DFT results

When ordered LaAuGe0.5Sn0.5 [#156] is calculated with DFT (PBEsol) (remark: doubtful), the electronic density of states near the Fermi level (within about 0.2 eV) is 0.157 states/eV per atom.

When Y3Hf3CoHg2 [#38] ([010] axis strained uniaxially by -2.4%) is calculated with RPBE, the electronic density of states near the Fermi level (within about 0.2 eV) is 1.272 states/eV per atom.

We ran DFT (PBE) on AuGa3 [#223] (P = 10 GPa) (remark: doubtful) and found that its electronic density of states near the Fermi level (within about 0.2 eV) is 0.383 states/eV per atom.

We ran LAK on TaWN2 [#44] and found that its electronic density of states near the Fermi level (within about 0.2 eV) is 0.342 states/eV per atom and its mean Fermi velocity ⟨v_F⟩ is 5.382 10⁵ m/s.

When AgSnF6 [#2] is calculated with DFT (r2SCAN), the electronic density of states near the Fermi level (within about 0.2 eV) is 0.600 states/eV per atom.

When Al2NP [P-4m2] (+2.4% biaxial strain in the (110) plane, other dimensions held) is calculated with DFT (PBE) (remark: doubtful), the electronic density of states near the Fermi level (within about 0.2 eV) is 0.079 states/eV per atom.

When ordered VGe0.5Si1.5 [#5] is calculated with DFT (PBEsol), the electronic density of states near the Fermi level (within about 0.2 eV) is 0.546 states/eV per atom.

We ran rev-vdW-DF2 on PbGeBiAs [#160] (-0.75% (10-10) biaxial strain) and found that its electronic density of states near the Fermi level (within about 0.2 eV) is 0.361 states/eV per atom, its mean Fermi velocity ⟨v_F⟩ is 9.578 10⁵ m/s, its elastic strain energy is 0.969 meV per atom and its mean in-plane stress (negative in compression) is -0.725 GPa.

We ran DFT (PBEsol) on CdCuO2 [P3m1] (+0.8% uniaxial strain along [0001]) (remark: doubtful) and found that its electronic density of states near the Fermi level (within about 0.2 eV) is 0.633 states/eV per atom and its highest spin magnetic moment among all atomic sites is 0.461 μ_B.

When CoNiGeSi [P21] (+2% uniaxial strain along [010]) is calculated with DFT (PBEsol), the electronic density of states near the Fermi level (within about 0.2 eV) is 0.459 states/eV per atom, the elastic strain energy is 2.693 meV per atom and the σ (uniaxial, tension positive) is 3.503 GPa.

When copper gallium oxide [#107] (P = 12 GPa) is calculated with DFT-LDA (remark: doubtful: the average over energy may be far from the value at the Fermi level itself, and can even change the other way), the electronic density of states near the Fermi level (within about 0.2 eV) is 0.255 states/eV per atom.

When Sr2PbNbO6 [#99] is calculated with DFT (PBE), the electronic density of states near the Fermi level (within about 0.2 eV) is 0.178 states/eV per atom and the ΔE relative to P4/mmm is -38.17 meV per atom.

When sudburyite (PdSb) [P63/mmc] is calculated with WC, the electronic density of states near the Fermi level (within about 0.2 eV) is 0.461 states/eV per atom and the mean Fermi velocity ⟨v_F⟩ is 7.600 10⁵ m/s.

When YHfCoNi [Pmc21] (+1.6% uniaxial strain along [100]) is calculated with SCAN, the electronic density of states near the Fermi level (within about 0.2 eV) is 0.709 states/eV per atom.

When IrPdNi2Si4 [#6] is calculated with DFT (PBEsol), the electronic density of states near the Fermi level (within about 0.2 eV) is 0.245 states/eV per atom.

We ran DFT (PBE) on dinickel germanide [#194] (in the Ni2Si lattice) and found that its electronic density of states near the Fermi level (within about 0.2 eV) is 0.548 states/eV per atom and its highest spin magnetic moment among all atomic sites is 0.000 μ_B.

When HfWTiN3 [#44] is calculated with WC, the electronic density of states near the Fermi level (within about 0.2 eV) is 0.385 states/eV per atom.

We ran WC on TaRuRhCo [#47] (P = 7.5 GPa) and found that its electronic density of states near the Fermi level (within about 0.2 eV) is 0.911 states/eV per atom and its mean Fermi velocity ⟨v_F⟩ is 3.833 10⁵ m/s.

When CuO [P63mc] (at 2.5 GPa) is calculated with DFT-LDA, the electronic density of states near the Fermi level (within about 0.2 eV) is 1.056 states/eV per atom and the mean Fermi velocity ⟨v_F⟩ is 2.387 10⁵ m/s.

When CoNiCuSn [#11] ([001] axis strained uniaxially by -1.5%) is calculated with vdW-DF-cx, the electronic density of states near the Fermi level (within about 0.2 eV) is 0.997 states/eV per atom, the spin polarisation near the Fermi level is -47.91 % and the highest spin magnetic moment among all atomic sites is 1.149 μ_B.

We ran DFT (PBEsol) on In [Fm-3m] and found that its electronic density of states near the Fermi level (within about 0.2 eV) is 0.485 states/eV per atom.

We ran WC on HfTa2NbN4 [#65] (P = 1.5 GPa) and found that its electronic density of states near the Fermi level (within about 0.2 eV) is 0.384 states/eV per atom.

We ran optB88-vdW on NbNiSi4 [F222] (at 8 GPa) and found that its electronic density of states near the Fermi level (within about 0.2 eV) is 0.702 states/eV per atom.

We ran TPSS on Pb2CuO2Cl2 [#139] (in the Ca2CuO2Cl2 lattice) and found that its electronic density of states near the Fermi level (within about 0.2 eV) is 0.131 states/eV per atom.